{"formula": "gas-phase reaction Ir(hfac)(C2H4)2 + H2 → IrH(C2H4)2 + Hhfac", "case": "hfac: hexafluoroacetylacetonato", "xc": "CCSD(T)//PBE0-D3(BJ)", "remark": "not checked against measurements; the saddle lies below the separated products; oxidative addition wasn't searched", "one-step enthalpic barrier at 298 K, measured from the isolated reactants [kJ/mol]": 114.5}
{"formula": "homogeneous gas-phase silylation step Rh(CH2CHCH2)3 + SiH2Cl2 → Rh(CH2CHCH2)2(SiHCl2) + CH3CHCH2", "xc": "r2SCAN-D4//ωB97X-D3(BJ)", "remark": "not checked against measurements", "H(TS) − H(separated reactants) at 298 K on the singlet (S = 0) surface [kJ/mol]": 27.0}
{"formula": "the gas-phase ligand exchange MoOCl3 + SiH3N(CH3)2 → MoO(N(CH3)2)Cl2 + SiH3Cl", "xc": "PW6B95-D3(BJ)//ωB97X-D3(BJ)", "remark": "not checked against measurements", "activation enthalpy at 298 K relative to the separated reactants on the doublet surface [kJ/mol]": -28.7}
{"formula": "gas-phase oxidative addition WCp2 + H2O → WHCp2(OH)", "xc": "r2SCAN-D4//ωB97X-D3(BJ)", "remark": "the same calculation in ωB97M-V missed its lab check on activation energies; strong spin-orbit coupling is left out", "activation enthalpy ΔH‡ at 298 K for the triplet pathway from isolated reactants [kJ/mol]": 96.1}
{"formula": "gas-phase reaction SiMe4 + HF → SiMe3F + CH4", "xc": "r2SCAN-D4//PBE0-D3(BJ)", "remark": "not checked against measurements; the barrier from the reactants' complex may be much higher", "one-step enthalpic barrier at 298 K, measured from the isolated reactants [kJ/mol]": 126.3}
{"formula": "SiH2Cl2 + HCOOH → SiHCl2OCHO + H2 (gas-phase protonolysis)", "xc": "r2SCAN-D4//ωB97X-D3(BJ)", "remark": "the same calculation in ωB97M-V missed its lab check on activation energies", "H(TS) − H(separated reactants) at 298 K on the singlet (S = 0) surface [kJ/mol]": 67.6}
{"formula": "the gas-phase reaction Zr(MeCp)2Me(OMe) + H2O → Zr(MeCp)2Me(OH) + MeOH", "xc": "r2SCAN-D4//PBE0-D3(BJ)", "remark": "not checked against measurements; the saddle lies below the separated products; the barrier from the reactants' complex may be much higher", "one-step enthalpic barrier at 298 K, measured from the isolated reactants [kJ/mol]": 3.9}
{"formula": "the gas-phase abstraction Rh(EtCp)(chd) + H → Rh(cyclo[C(CHCH3)CHCHCHCH])(chd) + H2", "case": "chd: 1,3-cyclohexadiene", "xc": "PW6B95-D3(BJ)//ωB97X-D3(BJ)", "remark": "the same calculation in ωB97M-V missed its lab check on activation energies", "activation enthalpy at 298 K relative to the separated reactants on the doublet surface [kJ/mol]": 6.4}
{"formula": "gas-phase reaction GeH3(OMe) → GeH2 + MeOH", "xc": "ωB97M(2)//PBE0-D3(BJ)", "remark": "not checked against measurements", "HTS − H_reactants at 298 K, single step [kJ/mol]": 237.4}
{"formula": "gas-phase ligand-exchange reaction GeH4 + AlCl3 → GeH3Cl + AlHCl2", "xc": "ωB97M-V//ωB97X-D3(BJ)", "remark": "not checked against measurements", "H(TS) − H(separated reactants) at 298 K on the singlet (S = 0) surface [kJ/mol]": 79.2}
{"formula": "the gas-phase reaction InCl3 + H2S → InCl2(SH) + HCl", "xc": "r2SCAN-D4//PBE0-D3(BJ)", "remark": "not checked against measurements; the saddle lies below the separated products; the barrier from the reactants' complex may be much higher", "one-step enthalpic barrier at 298 K, measured from the isolated reactants [kJ/mol]": -19.8}
{"formula": "the gas-phase reaction SiMe2(NMe2)2 + H2O → SiMe2(NMe2)(OH) + HNMe2", "xc": "r2SCAN-D4//PBE0-D3(BJ)", "remark": "not checked against measurements; the barrier from the reactants' complex may be much higher", "one-step enthalpic barrier at 298 K, measured from the isolated reactants [kJ/mol]": 74.8}
{"formula": "gas-phase reaction P(OEt)3 → PH(OEt)2 + MeCHO", "xc": "ωB97M(2)//PBE0-D3(BJ)", "remark": "not checked against measurements", "HTS − H_reactants at 298 K, single step [kJ/mol]": 262.1}
{"formula": "gas-phase reaction BMe2(OtBu) → BMe2(OH) + Me2C=CH2", "xc": "CCSD(T)//PBE0-D3(BJ)", "remark": "not checked against measurements", "HTS − H_reactants at 298 K, single step [kJ/mol]": 237.1}
{"formula": "the gas-phase reaction Al(CH3CH(CH2)CH3)2(hfac) → AlH(CH3CH(CH2)CH3)(hfac) + CH3C(CH2)CH3", "case": "hfac: hexafluoroacetylacetonate", "xc": "r2SCAN-D4//PBE0-D3(BJ)", "remark": "the same calculation in ωB97M-V missed its lab check on main-group barriers", "transition-state enthalpy relative to reactants at 298 K, one step [kJ/mol]": 167.1}
{"formula": "gas-phase reaction IrBr3 + NH3 → IrBr2(NH2) + HBr", "xc": "PBE0-D3(BJ)", "remark": "not checked against measurements; a ground state's spin is unsure; the products need a change of spin; the barrier from the reactants' complex may be much higher", "one-step enthalpic barrier at 298 K, measured from the isolated reactants [kJ/mol]": 23.6, "activation entropy at 298 K and 1 bar for a single step, relative to separated reactants [J/(mol K)]": -145}